Computed values

Q: What does DFT-HSE06 give for tetragonal TcRb2Cl5F (#107)?
A: The calculated Eg^dir is 3.34 eV.

Task: estimate the DFT-r2SCAN result for tetragonal Ga12MnY3 (#123).
Answer: Bader partial charge averaged over Y sites 1.48 e, Bader partial charge averaged over Mn sites 0.51 e and Bader partial charge averaged over Ga sites -0.41 e